Calculated properties

| formula | symmetry | method | volume per atom [A^3/atom] |
|---|---|---|---|
| rhombohedral Pt$_{2}$NiAl$_{4}$ | R$\bar{3}$m | DFT (r2SCAN) | 14.8 |
| Ba2OHI | C2/m | DFT (r2SCAN) | 28.8 |
| tetragonal Ag$_{5}$Cu | P4/mmm | EAM (force field) | 16.4 |
| hexagonal Ca$_{3}$AuIn$_{3}$Ge$_{2}$ | P$\bar{6}$2m | DFT (r2SCAN) | 23.6 |